Simulation summary

We ran DFT-PBE on AlInGa6As8 (Pm, #6) and found that its atomic volume is 24.4 Å^3/atom.